Formula  System  Theory  Remark  Site-to-site variation (1σ) in the Zn 2p core-level shift across the 5 sites where the atom in question is Zn [eV]
low-density a-InGaZnO₄ (ρ = 5.53 g/cm³)  nearest metal to an H on metal at an O vacancy holding one H (charge -1; with two electrons trapped on metals)  HSE06 ΔSCF on r²SCAN geometries  not checked against measurements; a learned potential made the glass; some sites may ionize in a larger cell; most sites include a lasting rearrangement of the glass; most sites are probably less stable than at charge +1  0.23